Simulation summary

CaAg2Sn (Pmmn), Hf substituting for Ca, 1 in 8 / DFT-LDA (remark: doubtful: it includes the strain energy of another functional's geometry) / substitution energy 1.3 eV
magnesium orthovanadate (Cmce), point defect Co(Mg) (site 1 of 2), substitution level 1/6 / r2SCAN+rVV10 / substitution energy 3.8 eV
chalcopyrite CuInS2 (I-42d), Se substituting for In, 1 in 8 / r2SCAN+rVV10 (remark: doubtful: it includes the strain energy of another functional's geometry) / substitution energy 3.4 eV
CrMn3S6 (R-3), point defect Ti(Mn) (site 2 of 2), substitution level 1/9 / DFT (PBEsol) / substitution energy -1.9 eV
Cu2Te2O5Cl2 (P-4), point defect Br(Cl), substitution level 1/8 / SevenNet-l3i5 (machine-learned potential) (remark: not the ground state) / substitution energy 0.3 eV
Mg3Y3Rh2Zn (P31m), point defect Ti(Y), substitution level 1/9 / PET-OMat-S (machine-learned potential) / substitution energy 1.2 eV
FeSb4 (C2), point defect Pt(Fe), substitution level 1/6 / r2SCAN meta-GGA / substitution energy -1.2 eV
NbRu2Al (Fm-3m), point defect Li(Nb), substitution level 1/8 / PET-OMAD-S (machine-learned potential) / substitution energy 1.7 eV